{"formula": "Cs2TaOCl5", "sg": "I4mm", "xc": "LDA", "hole mass (harmonic mean over directions) [m_e]": 1.828}